Q: What does GGA-PBEsol give for GeN4Si2 (Pm, monoclinic)?
A: The average distance d_avg from Ge to the 4 nearest atoms is 1.824 Å.

Q: What does GGA-PBE give for AlGeLiO6Si (C2, monoclinic)?
A: The average distance d_avg from Ge to the 4 nearest atoms is 1.765 Å and the average distance d_avg from Si to the 4 nearest atoms is 1.645 Å.

Task: estimate the GGA-PBE result for SnGeSi4O12 (C2).
Answer: average distance d_avg from Ge to the 4 nearest atoms 1.762 Å and average distance d_avg from Sn to the 4 nearest atoms 1.945 Å

Q: What does r2SCAN meta-GGA give for ordered ZnSn0.5Si0.25Ge0.25N2 (P1, triclinic)?
A: The average distance d_avg from Ge to the 4 nearest atoms is 1.862 Å.